First-principles data

| Compound | Space group | Case | Method | Remark | Result |
|---|---|---|---|---|---|
| Pt at the [1-100](11-21) STGB in hcp Ru (tilt axis [1-100], boundary plane (11-21)) | - | 0.84 nm² per solute atom | r2SCAN | not checked against measurements; the host has moments that may be an artifact | free surface segregation energy E$_{seg}$ (bulk Ru substitutional reference, most stable site on either fracture surface, exothermic negative) -0.87 eV |
| m-zirconium(IV) oxide | - | Ta incorporated on the Zr sublattice neighboring Sr incorporated on the Zr sublattice, lowest-energy structure taken separately for each charge | DD-r2SCAN | not checked against measurements | min eig(P$_{ij}$), elastic dipole tensor, q = -1, E$_F$ − E$_{VBM}$ = 0 (positive for expansion) 5.7 eV; intermediate principal component of the defect elastic dipole in charge state -1, Fermi energy at the valence-band maximum, positive for a defect that expands the host 11.4 eV; largest principal elastic dipole component, q = -1, Fermi level referenced to and set at the VBM (positive sign for lattice dilation) 17.1 eV |
| Ir_i in amorphous MgAl$_2$O$_4$ | - | q = +1, E$_F$ = E$_g$/2 above the VBM, average of the lowest-energy sites of all cells | r2SCAN+rVV10 on r2SCAN geometries | not checked against measurements; a learned potential made the glass | dissolution energy relative to bulk Ir 4.08 eV; dissolution energy with respect to a free Ir atom -3.50 eV |
| oxygen vacancy near the a-HfO$_2$/a-SiO$_2$ interface (model 2) | - | 2.6 Å into the amorphous HfO2 from interface 1, total charge 0, reaction: the O vacancy + H2 → 2 H on its cations | HISS | one path at one site in one model; not checked against measurements | initial-state energy relative to the isolated neutral site and gas-phase H$_2$ 0.65 eV; saddle-point energy relative to the neutral site and H$_2$ at infinite separation 1.31 eV |
| amorphous In-Ga-Zn-O (In:Ga:Zn = 1:1:4) | - | O atom (bonded to 4 Zn; 3.00 Å from the defect) at an O vacancy with one H 3.4 Å away (charge -1; as H on metal; the missing O was bonded to 1 Ga and 2 Zn; the metals nearest to the vacant site are Zn at 1.6 Å, Zn at 1.7 Å, Zn at 2.1 Å, Zn at 2.2 Å and Zn at 3.3 Å) | r2SCAN | such values missed their lab check; a learned potential made the glass; it may ionize in a larger cell; metals trap two of the electrons, and in HSE06 such forms are almost never as stable as charge +1; includes a lasting rearrangement of the glass | NQCC C_Q for ¹⁷O -1.84 MHz; η (EFG) 0.47 |
| reaction MoCp2* + O* → Mo(Cp)* + cyclo[CH(O)CHCHCHCH]* on Mo(321) | - | - | harmonic transition-state theory on optB88-vdW//rev-vdW-DF2 | the same calculation in rev-vdW-DF2 missed its lab check on barriers; an adsorbate's ring lies on the surface, and has nearly left its metal; the barrier may be far too high, as the path may not begin at the reactant's lowest pose; only an estimate, as no saddle converged | common logarithm of the rate constant of the forward reaction in s⁻¹ per site, at 200 °C and unit coverages -14.6; common logarithm of the rate constant of the forward reaction in s⁻¹ per site, at 300 °C and unit coverages -9.6; common logarithm of the rate constant of the forward reaction in s⁻¹ per site, at 400 °C and unit coverages -6.1 |
| Ge(100)-(2×1), with one H on each dimer atom | - | band of the antisymmetric deformation of CH3 bonded to N (the lower in wavenumber of 2 such; 3 modes per cell) at the reacting site after the step Ge-H* + Hf(NEtMe)4 → Ge-Hf(NEtMe)3* + HNEtMe, 1.3 nm² cell | r2SCAN+rVV10 | not checked against measurements; the product may have lower forms | integrated IR absorption intensity per cell, polarised along the surface normal 4.3 km/mol |
| amorphous In-Ga-Zn oxide (In:Ga:Zn = 2:3:1) | - | O atom (bonded to 1 In and 3 Ga; 3.13 Å from the defect) at an O vacancy (charge 0; the missing O was bonded to 1 In and 2 Ga; nearest metals Ga at 1.5 Å, In at 1.9 Å, Ga at 2.4 Å, Ga at 3.3 Å and Ga at 3.7 Å) | r2SCAN | not checked against measurements; a learned potential made the glass; with the core hole its sign may differ | ΔE$_B$(O 1s, initial state) with respect to the pristine-film O average 0.11 eV; O 1s BE shift (initial state only, same atom, defective minus pristine) 0.22 eV |
| (101)-oriented alpha-cristobalite SiO$_2$ with a silanol number of 4.9 OH/nm2 (all single silanols) | - | reaction O-GeH3* + H2O → O-GeH2(OH)* + H2 (co-reactant's ligand exchange; following O-H* + Ge2H6 → O-GeH3* + GeH4; the grafted Ge is bonded to one O of the surface; GeH3 = germyl), 1.63 nm² supercell | HSE06-D3(BJ)//r2SCAN+rVV10 | r2SCAN+rVV10 missed its lab check on barriers | transition-state energy above the adsorbed reactants 1.89 eV; saddle-point energy relative to the reactant asymptote 1.20 eV; transition-state energy relative to the adsorbed products 1.80 eV |
| hafnium metal | P6$_3$/mmc, No. 194 | vacancy-mediated migration of Mn, on the Hf sublattice, in a pair with one Hf vacancy | RPBE on r2SCAN geometries | not checked against measurements | migration energy in the (001) plane 0.84 eV; E$_m$ (3D), upper bound 0.95 eV; E$_{saddle}$,max (solute hops) − E$_{min}$ (solute–vacancy pair) 0.84 eV; solute–vacancy binding energy (positive = attractive) -0.02 eV |
| the reaction RhCl(PF3)2* → RhCl(PF3)* + PF3* on Rh(211) precovered with 4.5 Si per nm² | - | 1.78 nm² cell | optB88-vdW//rev-vdW-DF2 | the same calculation in rev-vdW-DF2 missed its lab check on clean surfaces' barriers; no saddle, as the path falls straight to the products; further bonds break past the saddle | E$_a$,app along the proposed path (gas-phase reactant as reference) -4.16 eV |
| amorphous In-Zn oxide (In:Zn = 1:1) | - | O atom (bonded to 3 In and 2 Zn; 3.95 Å from the defect) at interstitial H (charge +1; as a hydroxyl; nearest metals In at 2.6 Å, Zn at 2.6 Å, In at 2.6 Å, In at 2.7 Å and In at 3.2 Å) | LAK on r2SCAN geometries | such values missed their lab check; a learned potential made the glass | NQCC C_Q for ¹⁷O 0.98 MHz |